Simulation summary

| Compound | Symmetry | System | Theory | Remark | Result | observed |
|---|---|---|---|---|---|---|
| Ti2AgAl3 | R-3m | - | PBEsol+DMFT | - | max. long-lived d moment (PM state) 0.433 Bohr magnetons; maximum instantaneous local moment of a d shell 1.706 Bohr magnetons; m*/m_band 1.351 | - |
| RbScC2S4O2 | P-1, no. 2 | - | r²SCAN+D3(BJ)-ATM | doubtful: it includes the strain energy of another functional's geometry | energy of mixing ΔE_mix (reference states: RbScC2O6 and RbScC2S6, both in space group R-3) 7.954 meV/atom | - |
| NiAs-type baria | - | started as P63/mmc | BLYP | - | energy relative to the rock-salt phase 47.76 meV/atom | - |
| intermetallic In4LaCd | P4/mmm, no. 123 | - | GGA-PBEsol | - | minimum optical phonon frequency ω_min at the Γ point (imaginary modes negative) 41.91 cm-1 | - |
| HfZrRu2Bi2 | P-4m2 | - | WC | - | mean density of states in a window of roughly ±0.2 eV centred on EF 1.301 states/eV per atom | - |
| Pd4AuIn | C2/m | - | WC | - | mean density of states in a window of roughly ±0.2 eV centred on EF 0.486 states/eV per atom | - |
| ZnAl4Sb4S | R3m, no. 160 | - | HISS | - | calculated direct band gap 1.378 eV | - |
| YRe2Ga2C | P4/mmm | - | r²SCAN | - | density 10.82 g/cm³; average nearest-neighbour interatomic distance 2.287 Å; unit-cell parameter a 4.131 Å; c-axis lattice parameter 5.511 Å; mean Re-site bond distance (CN = 2) 2.065 Å | - |
| Ga2AlN2As | Imm2 | - | r²SCAN | - | average volume per atom 14.3 Å^3/atom | - |
| intermetallic Hf2Ga | I4/mmm, no. 139 | - | PET-OMAD-S (machine-learned potential) | without LO-TO splitting | highest Γ-point phonon frequency 164 cm-1 | - |
| Ti2Ir3Ga | P4/mmm | - | r²SCAN+SOC | - | mean density of states in a window of roughly ±0.2 eV centred on EF 0.941 states/eV per atom | - |
| CaAlF6 (calcium aluminum fluoride) | Fm-3m, no. 225 | - | HSEsol | - | average volume per atom 16.1 Å^3/atom | - |
| Mg2Pd3Sb (magnesium palladium antimonide) | P-3m1, no. 164 | -1.2% biaxial strain in the (0001) plane | PET-MAD-S 1.6 (machine-learned potential) | without LO-TO splitting | highest Γ-point phonon frequency 262 cm-1 | - |
| NaZnAs (sodium zinc arsenide) | P4/nmm, no. 129 | - | HSE06 | - | calculated direct band gap 1.204 eV | - |
| HgGeS | P3m1, no. 156 | - | MS0 | doubtful: the gap is so narrow that the bands may be crossed or inverted | calculated direct band gap 1.167 eV | - |
| tetragonal scheelite bismuth vanadium tetraoxide | I41/a, no. 88 | +2% biaxial strain in the (001) plane | r²SCAN | - | minimum optical phonon frequency ω_min at the Γ point (imaginary modes negative) 32.61 cm-1; mean electronic dielectric constant ε∞ 6.455; long-wavelength index of refraction (isotropic average) 2.541; optical birefringence (extraordinary minus ordinary) -0.180 | unstrained BiVO4 (phase not stated): refractive index 2.45 (single crystal, at 670 nm, mean refractive index) |